Simulation summary

ωB97M-V/SMD//B3LYP-D4 with no outer waters predicts that [Fe(C2H6O7P2)(OH)(H2O)3] in aqueous solution (octahedral, sextet, ligand bound by 2 phosphoryl O, protonated at alcohol O and phosphoryl O ×2; ligand, in any protonation state: 1-hydroxyethane-1,1-diphosphonate) has a lowest Wiberg bond order from Fe to the ligand's phosphoryl O of 0.22, a highest Wiberg bond order from Fe to the ligand's phosphoryl O of 0.35, a Wiberg bond index (WBI) between Fe and the hydroxo ligand of 0.63, a lowest Wiberg index between iron and an aqua ligand of 0.18 and a largest Wiberg index between iron and any aqua ligand of 0.20.